DFT results

[MS-B86bl] VMn2 (space group C2/m, #12) (remark: doubtful: it includes the strain energy of another functional's geometry): ΔHf = 0.0 eV atom⁻¹
[GGA-PBEsol] Pd3Te2 (space group R32): intrinsic resistivity at 300 K = 16 μΩ-cm
[HSE06+D3(BJ)] 3R-WSe2 (space group R3m): calculated direct gap Eg,dir = 2.043 eV; vs observed: WSe2 (2H, P63/mmc): smallest direct gap 1.78 eV (single crystal, 117 K, A exciton series limit, n = 2 to 5, thickness above 200 nm, exciton absorption series)
[OFR2] Ti3Si (space group Pm-3n, #223): DOS within ~0.2 eV of EF = 1.460 states/eV per atom